Computed values

ScAsTe [Pnma]
functional: DFT (r2SCAN)
remark: doubtful
electron effective mass: 0.19 mₑ

InAl3P2As2 [P1], Si substituting for P (next to 3 Al and 1 In), 1 in 12
functional: DFT-PBEsol
substitution energy E_sub: 2.0 eV